DFT results

According to DD-PBE0 on HSE06 geometries, the N-Ta pair (N_i–Ta_Hf) in monoclinic hafnia in P21/c (charge -3, spin 1/2, about C1 symmetry, nucleus: Hf with 7 O at 2.04 to 2.65 Å and 1 N at 2.14 Å, 3.02 Å from the atom with the most spin) (remark: hardly checked against measurements for such a metal; the isotropic part lacks core polarization) has an isotropic ¹⁷⁷Hf hyperfine coupling a of -12.3 MHz and an axial ¹⁷⁷Hf hyperfine coupling b (A∥ = a + 2b) of -1.18 MHz.
According to HSE06, the W-F pair (W_Hf–F_O) in HZO in Pc (polar orthorhombic phase, Hf and Zr in alternate (001) planes, charge +1, spin 1, on the O site with 2 Hf and 1 Zr at a mean 2.11 Å, about C1 symmetry, nucleus: Hf with 7 O at 2.03 to 2.24 Å, 3.42 Å from the atom with the most spin) (remark: hardly checked against measurements for such a metal; the isotropic part lacks core polarization) has an isotropic ¹⁷⁷Hf hyperfine coupling a of 9.25 MHz and an axial ¹⁷⁷Hf hyperfine coupling b (A∥ = a + 2b) of 0.44 MHz.